amorphous gallium zinc oxide (Ga:Zn = 5:1) with self-trapped holes forming a peroxide defect of charge +2, on atoms within a few Å of an O site at the top of the valence band, originally bonded to Ga at 1.83 Å, Ga at 1.84 Å, Zn at 2.01 Å by DD-PBE0 (remark: a learned potential made the glass; not checked against measurements, and a related check on crystals missed; one site in one model) → E_CBM - E(+2/0) 3.24 eV, E(+2/0) - E_VBM 1.71 eV
O interstitial in 2:3:1 (In:Ga:Zn) amorphous In-Ga-Zn oxide, at a site where it rests at charge 0 as a peroxide ion, with O bonded to Ga at 1.93 Å, In at 2.18 Å, In at 2.41 Å, and O bonded to Ga at 2.04 Å, Ga at 2.25 Å by HSE06 (remark: a learned potential made the glass; not checked against measurements, and a related check on crystals missed; the RPA puts such levels lower in energy; one site in one model) → E_CBM - E(0/−2) 1.20 eV
interstitial oxygen in low-density amorphous InGaZnO4 (5.24 g/cm³), at a site where it rests at charge 0 as a peroxide ion, with O bonded to Ga at 1.93 Å, Zn at 2.25 Å, In at 2.48 Å, and O bonded to Zn at 2.11 Å, In at 2.15 Å, Zn at 2.38 Å by r2SCAN (remark: a learned potential made the glass; not checked against measurements, and a related check on crystals missed; the RPA puts such levels lower in energy; one site in one model) → E_CBM - E(0/−2) 0.95 eV
F on O's site in amorphous In-Ga-Zn oxide (In:Ga:Zn = 1:4:1), at an O site originally bonded to Ga at 1.81 Å, Ga at 1.91 Å, In at 2.12 Å by r2SCAN (remark: a learned potential made the glass; not checked against measurements; one site in one model; in a larger cell the conduction band may take its electrons) → E_CBM - E(+1/−1) -1.01 eV